Computed values

SnHf$_3$ [Pm-3m]; DFT-r2SCAN; DOS at the Fermi level 0.63 per eV per atom
PdFe$_2$Sc$_6$ [Immm]; DFT-r2SCAN; DOS at the Fermi level 0.92 per eV per atom